Simulation summary

r²SCAN gives Sr₃Ca₃HfO₈ (C2/m) (remark: doubtful) an orientationally averaged effective hole mass (harmonic average) of 1.212 m₀.
LDA predicts that a 2D slab of AsSeCl (P3m1) (thickness of 2 layers) has an orientationally averaged effective hole mass (harmonic average) of 0.827 m₀.
TASK predicts that AuGaBrI₃ (P1) (remark: doubtful) has an orientationally averaged effective hole mass (harmonic average) of 1.062 m₀.
BEEF-vdW predicts that ordered GeSe₀.₂₅Te₀.₇₅ (P2/c) has an orientationally averaged effective hole mass (harmonic average) of 0.117 m₀.
WC predicts that ordered Zn₀.₅Cd₀.₅O₂ (P2₁/c) has an orientationally averaged effective hole mass (harmonic average) of 1.177 m₀, an arithmetic mean of the Voigt and Reuss shear moduli of 48.94 GPa, a VRH Young's modulus of 131.2 GPa, a highest phonon frequency at q = 0 for the cell used in the calculation of 842.3 cm⁻¹, an alloy formation enthalpy from the Pa3̄ parent compounds ZnO₂ and CdO₂ of 27.97 meV/atom and a Poisson's ratio from the Hill-averaged bulk and shear moduli of 0.340.
HLE16 gives TlHfS2F (P21/m) (remark: doubtful) an orientationally averaged effective hole mass (harmonic average) of 0.877 m₀.
PBEsol gives NaAlPH (Cmc2₁) an orientationally averaged effective hole mass (harmonic average) of 0.746 m₀.
TASK predicts that a sheet of Ga2SeS (Pm) (2 layers) has an orientationally averaged effective hole mass (harmonic average) of 6.995 m₀.
LDA predicts that LuSbI₆ (C2) has an orientationally averaged effective hole mass (harmonic average) of 1.071 m₀.
PBEsol gives ordered Mg₀.₂₅Zn₀.₅Hg₀.₂₅Te (I4̄) an orientationally averaged effective hole mass (harmonic average) of 0.175 m₀, an arithmetic mean of the Voigt and Reuss shear moduli of 17.35 GPa, a VRH Young's modulus of 46.01 GPa, a c11 of 59.30 GPa, a c12 of 37.32 GPa and a c13 of 36.55 GPa.
r2SCAN+rVV10 gives ordered Sn₀.₅Ge₀.₅Bi₂Te₄ (P2/m) an orientationally averaged effective hole mass (harmonic average) of 0.355 m₀.
PBEsol predicts that ordered Mg₀.₅Zn₀.₅Se₀.₇₅Te₀.₂₅ (Cm) has an orientationally averaged effective hole mass (harmonic average) of 0.324 m₀, an arithmetic mean of the Voigt and Reuss shear moduli of 18.89 GPa, a VRH Young's modulus of 50.49 GPa, a Poisson's ratio from the Hill-averaged bulk and shear moduli of 0.336 and a longitudinal sound velocity v_l (polycrystalline) of 4.173 km s⁻¹.